Computed values

When a free pair of neutral oxygen and iridium atoms (lowest state found, E(AB) − E(A) − E(B)) is calculated with scalar-relativistic Hartree-Fock (remark: not checked against measurements), the pair interaction energy at an interatomic distance of 0.2 Å is 9602.4 eV, the pair interaction energy at an interatomic distance of 0.25 Å is 5915.8 eV, the pair interaction energy at an interatomic distance of 0.3 Å is 3835.2 eV, the pair interaction energy at an interatomic distance of 0.35 Å is 2556.5 eV, the pair interaction energy at an interatomic distance of 0.4 Å is 1766.2 eV and the pair interaction energy at an interatomic distance of 0.45 Å is 1259.1 eV.

We ran transition-state theory on rev-vdW-DF2//r2SCAN+rVV10 on the reaction Ru(C6H6)(chd) → Ru(chd)* + C6H6* (Ru(C6H6)(chd) = (benzene)(1,3-cyclohexadiene)ruthenium) at a full inhibitor layer of bis(dimethylamino)dimethylsilane (bound by SiMe2(NMe2)2 → SiC4H12N* + C2H6N*; 1.1 per nm²) on bare TiN(100) (1.78 nm² cell, gas at 10 Pa) (remark: not checked against measurements; an unconfirmed saddle; its electronic state is in doubt; with estimated vibrations) and found that its Arrhenius activation energy referenced to the adsorbed state at 250 °C is 1.81 eV, its log10 of the first-order rate constant for reaction of the adsorbed species, in s⁻¹, at 250 °C is -4.4, its log10 of the reverse rate constant in s⁻¹ at 250 °C is -1.3 and its log10(r_fwd / s⁻¹) per site at 250 °C, reverse reaction neglected is -13.3.

We ran transition-state theory on r2SCAN+rVV10 on the reaction O-H* + Ru(EtCp)2 → O-Ru(EtCp)* + EtCpH (Ru(EtCp)2 = bis(ethylcyclopentadienyl)ruthenium) on SiOCH, modeled as methylated amorphous SiO₂ with 2.8 Si-CH₃ and 1.4 OH per nm² (in-plane cell area 1.45 nm², pressure of the gas 10 Pa) (remark: this method missed its lab check on sticking probabilities; a higher saddle may lie on the way; one patch of a glass that a learned potential made; the slab may have a lower form) and found that its Arrhenius activation energy referenced to the adsorbed state at 250 °C is 1.89 eV, its log10 of the frequency factor for reaction of the adsorbed molecule in s⁻¹ at 250 °C is 12.2, its log10 of the first-order rate constant for reaction of the adsorbed species, in s⁻¹, at 250 °C is -6.0, its log10 of the reverse rate constant in s⁻¹ at 250 °C is 6.0 and its log10(r_fwd / s⁻¹) per site at 250 °C, reverse reaction neglected is -12.1.

We ran harmonic transition-state theory on rev-vdW-DF2 on the reaction Ir(acac)3* + H* → Ir(acac)2* + Hacac* on Ir(211) (Hacac: acetylacetone (enol), acac: acetylacetonate) (remark: this method missed its lab check on barriers; the path may rise further; only an estimate, as no saddle converged) and found that its common logarithm of the rate constant of the forward reaction in s⁻¹ per site, at 200 °C and unit coverages is -7.9, its common logarithm of the rate constant of the forward reaction in s⁻¹ per site, at 300 °C and unit coverages is -4.0, its common logarithm of the rate constant of the forward reaction in s⁻¹ per site, at 400 °C and unit coverages is -1.3 and its log10 k_b (s⁻¹ per site, unit coverages) at 300 °C is -28.2.

When an O atom (bonded to 2 In and 1 Ga; 2.64 Å from the defect) at interstitial H (charge -1; as a hydroxyl; nearest metals Ga at 2.4 Å, In at 2.6 Å, In at 2.7 Å, Ga at 2.7 Å and Ga at 2.9 Å) in low-density amorphous InGaZnO₄ (5.53 g/cm³) is calculated with r2SCAN (remark: such values missed their lab check; a learned potential made the glass; metals trap two of the electrons, and in HSE06 such forms are almost never as stable as charge +1), the NQCC C_Q for ¹⁷O is 3.82 MHz and the quadrupolar asymmetry parameter η_Q is 0.38.

When gaseous Mo(O)HCl2 is calculated with PBE0-D3(BJ), the μ is 0.45 D, the energy of the highest occupied molecular orbital is -7.47 eV, the calculated ΔE_HOMO-LUMO is 3.90 eV, the zero-point energy (ZPE) is 32.9 kJ mol⁻¹, the standard-state entropy at 298 K is 342 J/(mol K) and the harmonic frequency of the mode with the highest IR intensity is 1086 cm⁻¹.

We ran LAK + Boltzmann transport on Pnma Rh2Si(010) with one adsorbed O atom per cell (slab cell with in-plane area A = 80 Å^2) (remark: the same calculation in r2SCAN missed its lab check on pure metals; a wider cell would probably scatter more) and found that its complement of the specularity parameter, 1 - p (0 for specular scattering) is 0.705, its Δρ·d per surface, thick-film limit, averaged over current directions is 16.90 μΩ cm nm, its one surface's contribution to (ρ − ρ_0)d in a thick film with current along [100] is 22.94 μΩ cm nm, its one surface's contribution to (ρ − ρ_0)d in a thick film with current along [001] is 10.85 μΩ cm nm, its diffuse electron scattering cross section per defect is 19.7 Å² and its Δ(ρd) at 1 defect/nm², relative to the clean surface is 4.73 μΩ cm nm.

We ran r2SCAN-D4//ωB97X-D3(BJ) on the gas-phase dissociative electron attachment e⁻ + BMe(OEt) → B(OEt)⁻ (as loosely held pieces) + CH3 (remark: not checked against measurements) and found that its thermochemical threshold at 0 K is 1.50 eV.

We ran r2SCAN + T-matrix and Boltzmann transport on Al on Si's site in diamond cubic Si (Fd-3m) (charge -1, no free-carrier scattering, 1e20 defects/cm³) (remark: this method missed its lab check on dopants that give free carriers) and found that its average defect scattering rate of 1 THz phonons from mass contrast alone is 4.1e-05 ns⁻¹, its average defect scattering rate of 1.5 THz phonons from mass contrast alone is 0.00022 ns⁻¹, its average defect scattering rate of 2 THz phonons from mass contrast alone is 0.00076 ns⁻¹, its average defect scattering rate of 3 THz phonons from mass contrast alone is 0.0061 ns⁻¹, its average defect scattering rate of 4 THz phonons from mass contrast alone is 0.042 ns⁻¹ and its average defect scattering rate of 6 THz phonons from mass contrast alone is 0.087 ns⁻¹.

We ran HSE06 + transition-state theory with r2SCAN prefactors on interstitial H in amorphous Ga2O3 (180-atom sample no. 7) (remark: a learned potential made the glass; the activation energy is too high, to judge by measurements) and found that its activation energy of diffusion for the defect in the +1 charge state, 100–400 °C is 1.17 eV and its log10 of the diffusion pre-exponential factor D_0 in cm²/s, charge state +1, 100 to 400 °C is -2.0.

When the gas-phase reaction SnMe4 + HF → SnMe3F + CH4 is calculated with CCSD(T)//PBE0-D3(BJ) (remark: not checked against measurements; the barrier from the reactants' complex may be much higher), the enthalpy of activation, ΔH‡, at T = 298 K for a single step, with separated reactants as the zero of enthalpy is 97.3 kJ mol⁻¹.

When an In atom (neighbours O at 2.05, 2.14, 2.19, 2.20 and 2.54 Å; H at 1.86 Å; nearest metal In at 3.13 Å; 1.86 Å from the defect) at interstitial H (charge -1; as H on metal; nearest metals In at 1.9 Å, In at 1.9 Å, In at 2.7 Å, In at 2.7 Å and In at 3.4 Å) in In₂O₃ in the amorphous phase is calculated with LAK on r2SCAN geometries (remark: such values missed their lab check, which had only other elements; a learned potential made the glass; usually not the lowest form at this charge; includes a lasting rearrangement of the glass; the sign means little, as η is near 1), the C_Q(¹¹⁵In) is 220 MHz and the quadrupolar asymmetry parameter η_Q is 0.93.

We ran PBEsol (partly with r2SCAN force constants) + T-matrix and Boltzmann transport on Cr on B's site in BN (F-43m) (charge +1, 2 unpaired electrons, no free-carrier scattering, 1e20 defects/cm³) (remark: the same calculation in r2SCAN missed its lab check on dopants that give free carriers; the defect's scattering is probably a little low; leaves out scattering by the defect's spin or reorientation; from a small supercell, whose images affect the defect strongly) and found that its lattice contribution to the thermal conductivity at 200 K is 554 W/(m K), its lattice contribution to the thermal conductivity at 400 K is 323 W/(m K) and its lattice contribution to the thermal conductivity at 600 K is 271 W/(m K).

When a free pair of neutral silicon and rubidium atoms (lowest state found, E(AB) − E(A) − E(B)) is calculated with scalar-relativistic ωB97M-V (remark: not checked against measurements), the pair interaction energy at an interatomic distance of 1.8 Å is 5.665 eV, the pair interaction energy at an interatomic distance of 2 Å is 2.707 eV, the pair interaction energy at an interatomic distance of 2.2 Å is 1.137 eV, the pair interaction energy at an interatomic distance of 2.4 Å is -0.016 eV and the pair interaction energy at an interatomic distance of 2.6 Å is -0.856 eV.

We ran HSE06 on the HfO₂/Ge(001) system (interface 2, the lower (001) face of Ge against HfO2) (remark: one small model of the interface; this method missed its lab check) and found that its ΔE_v (Ge VBM − a-HfO₂ VBM) is 1.79 eV and its ΔE_C = E_C(a-HfO₂) − E_C(Ge) is 3.10 eV.

When the insertion reaction HfF₄ + SiCl₂ → Hf(SiCl₂F)F₃ in the gas phase is calculated with ωB97M-V on a saddle from the learned potential OrbMol-v2 (remark: not checked against measurements; DFT didn't confirm this saddle), the TS electronic energy relative to the isolated reactants (singlet surface, step 2 of 2) is -37.6 kJ mol⁻¹.

We ran ωB97M-V//ωB97X-D3(BJ) on the gas-phase ion-pair formation e⁻ + B(SH)3 → B(SH)2⁺ + SH⁻ + e⁻ (remark: not checked against measurements) and found that its thermochemical threshold at 0 K is 8.90 eV.

When the reaction Si-C + NH3 → Si-NH2 + H-C of one molecule with one Si-C bond in hybrid organosilica glass (SiCOH) with CH₂ substituted for one in four bridging oxygens (simulation cell Si₃₂C₁₆O₄₈H₃₂) (1.88 Å bond selected for a low-energy activated complex, first shell of 1 O and 3 C for the attacked Si, 2 H and 2 Si for the leaving C, Si–C–neighbor angles 103°, 112°, 120°) is calculated with r2SCAN on r2SCAN+rVV10 geometries (remark: barely checked against measurements; the glass is a bond-switching model; probably about 0.2 eV too low, to judge by coupled cluster on molecules), the TS energy (relative to the isolated molecule and bare glass) is 1.77 eV and the E_act with respect to the molecule's most favorable state next to the bond is 0.75 eV.

We ran scalar-relativistic r2SCAN on a free pair of neutral arsenic and zirconium atoms (lowest unrestricted SCF solution located) and found that its mean-square total spin ⟨S²⟩ at a distance of 2.2 Å is 0.76.

When an oxygen–magnesium divacancy in MgO (charge 0, atom: Mg with 6 O at 1.98 to 2.12 Å, 4.2 Å from the defect) is calculated with HSE06 ΔSCF on r2SCAN geometries (remark: such values missed their lab check, which had only other elements; the frozen core may make Mg's shifts 10 to 20% too large), the Mg 2p core-electron binding energy shift (ΔCEBE) relative to the pristine lattice is -0.46 eV.

We ran optB88-vdW on rev-vdW-DF2 geometries on an ordered monolayer of the carboxylic acid C7H6O2 (R-COOH → RCOO* + ½ H2, R = phenyl) on clean Cu(111) single-crystal surface (surface density 3.64 molecules per nm², 1 in each cell) (remark: not checked against measurements; noisy by about 0.05 eV) and found that its work function of the bare surface is 5.08 eV.

We ran scalar-relativistic Hartree-Fock on a free pair of neutral cadmium and platinum atoms (energies in the center-of-mass system, classical scattering by the repulsive branch of the lowest state identified) (remark: not checked against measurements) and found that its momentum-transfer cross section at 100 eV is 5.67 Å², its momentum-transfer cross section at 300 eV is 3.67 Å², its momentum-transfer cross section at 1000 eV is 2.11 Å² and its momentum-transfer cross section at 3000 eV is 1.19 Å².

When a C atom (bonded to H, N and 2 C; C-N 1.44 Å, C-C 1.52 Å) of intact adsorbed SiH3(NiPr2) on uncovered (0001) face of ruthenium (at a coverage of 0.99/nm²) is calculated with PBEsol ΔSCF on r2SCAN+rVV10 geometries (remark: not checked against measurements; at best metastable, as a reacted form is lower), the core-level C 1s binding-energy shift (relative to C bonded to H, N and 2 C in gaseous SiH3(NiPr2), after adding the adsorbate-free surface's work function) is -0.91 eV.

We ran rev-vdW-DF2 on an ordered monolayer of the carboxylic acid C3H6O2 (R-COOH → RCOO* + ½ H2, R = ethyl) on clean Co(0001) single-crystal surface (surface density 5.44 molecules per nm², 2 in each cell) and found that its average number of bonds between adsorbate and surface, N_b is 2 per molecule and its bond length ⟨r(O_mol–Co_surf)⟩ is 1.98 Å.